Computed values

According to r²SCAN+rVV10 with HSE06 band edges, P6222 NbSi2(10-10) on Fm-3m K2PtCl6(110) (remark: this method failed a lab check: a barrier's change between two metals on one substrate) has an electron barrier of 0.297 eV and a hole barrier of 2.63 eV.
According to r²SCAN+rVV10 with HSE06 band edges, a film of hexagonal PdTe(101̄0) on rhombohedral NaN₃(011̄2) (remark: this method failed a lab check: a barrier's change between two metals on one substrate) has an electron barrier of 3.83 eV and a hole barrier of 1.41 eV.
At the r²SCAN with HSE06 band edges level, the ErSb–BeTe(110) interface (remark: this method failed a lab check: a barrier's change between two contacts on one III–V crystal; this method failed a lab check: a barrier's change between two nitrides or other such compounds on Si or Ge; 4f levels left out) shows an electron barrier of 2.08 eV and a hole barrier of 0.329 eV.
At the r²SCAN+rVV10 with HSE06 band edges level, a film of TaN(112̄0) (P6̄2m) on cubic BaSnO₃(100) (remark: this method failed a lab check: a barrier's change between two metals on one substrate) shows an electron barrier of 0.302 eV and a hole barrier of 2.28 eV.
At the r²SCAN+rVV10 with HSE06 band edges level, a film of hexagonal Ti₂AlC(0001) on cubic BAs(110) (remark: this method failed a lab check: a barrier's change between two metals on one substrate) shows an electron barrier of 1.17 eV and a hole barrier of 0.582 eV.
According to r²SCAN+rVV10 with HSE06 band edges, ML ZrS₂/IrO₂(110) (remark: this method failed a lab check: a barrier's change between two contacts, against spectra) has an electron barrier of 0.853 eV and a hole barrier of 1.13 eV.
According to r²SCAN with HSE06 band edges, the Hf–InP(110) interface (remark: this method failed a lab check: a barrier's change between two contacts on one III–V crystal; this method failed a lab check: a barrier's change between two nitrides or other such compounds on Si or Ge) has an electron barrier of 0.317 eV and a hole barrier of 1.02 eV.
According to r²SCAN+rVV10 with HSE06 band edges, a film of cubic Pb(111) on hexagonal MoS₂(0001) (remark: this method failed a lab check: a barrier's change between two metals on one substrate) has an electron barrier of 0.346 eV and a hole barrier of 1.10 eV.